Simulation summary

## 3C-silicon carbide in F-43m, W_Si, 3C polytype, charge 0, spin 1, about Td symmetry, nucleus: Si with 4 C at 1.88 to 1.89 Å, 6.18 Å from the atom with the most spin, mean of 12 alike
HSE06 hybrid DFT results
remark: the isotropic part lacks core polarization
²⁹Si Fermi contact term: -1.24 MHz
b(²⁹Si) (A∥ = a + 2b): -0.08 MHz